{"compound": "N on O's site near the interface of SiO2 on the polar faces of Al0.25Ga0.75N", "system": "1.2 Å into the amorphous SiO2 from interface 2, the N face, (000-1), of Al0.25Ga0.75N against SiO2, at a site bonded to 2 Si", "method": "hybrid DFT (HSE06)", "remark": "one site in one model; includes a wider rearrangement of the stack; not converged with the cell's size; this method missed its lab check", "defect transition level above the valence band of Al0.25Ga0.75N for charge +2 → +1, without lattice relaxation after the transition [eV]": 1.70, "E_rel (q: +2 → +1, after the vertical transition) [eV]": 1.12, "defect transition level above the valence band of Al0.25Ga0.75N for charge +1 → +2, without lattice relaxation after the transition [eV]": -0.03, "E_rel (q: +1 → +2, after the vertical transition) [eV]": 0.61, "configuration-coordinate difference ΔQ between the +2 and +1 charge states [amu^½ Å]": 2.1}